Computed values

Formula; Space group; Method; Bulk modulus K [GPa]
Ti₂Nb₃; No. 166; DFT-PBEsol; 154
VRhGe; F-43m; DFT (r2SCAN); 187
SrCa₄O₅; No. 12; MACE-MPA-0 (machine-learned potential); 103
YAlO₂S; No. 99; DFT-PBEsol; 126